crystal & case & method & remark & ⁹³Nb NQCC [MHz] \\
\hline
baddeleyite-type HfO$_2$ & complex formed by a hydrogen interstitial defect and niobium replacing hafnium, charge +1, spin 1/2, about C1 symmetry, nucleus: Nb with 7 O at 2.05 to 2.20 Å and 1 H at 2.33 Å, part of the defect and with the most spin & PBEsol on HSE06 geometries & not checked against measurements & -72.6 \\